Computed values

r²SCAN+rVV10 shifted to the HSE06 gap predicts that C7H5Cl2FN2O3 in P-1, triclinic has a photon energy hν at the 1 per micron onset of direct absorption of 4.95 eV, a calculated onset–gap separation (E_onset − E_gap) of 0.08 eV, a photon energy hν at the 10 per micron onset of direct absorption of 5.22 eV, a 589 nm absorption coefficient due to k-conserving transitions of 0.00 per μm and an ideal solar cell efficiency η (thickness L = 0.5 μm, direct absorption) of 0.0 %.